Calculated properties

Within HSE06, near-interfacial V_O defect with one N atom added, a-SiO₂ on a-InGaZnO₄, model #2 (5.7 angstroms inside the SiO₂ (amorphous) from interface 1) (remark: one site in one model; not checked against measurements) is found to have a defect passivation energy, N₂ molecule reference, mid-gap Fermi level of amorphous InGaZnO₄ (negative = energy released) of 1.04 eV and a ΔE_pass for NH₃ → passivated defect + 3/2 H₂, EF at midgap of a-InGaZnO₄ (negative = exothermic) of 2.15 eV.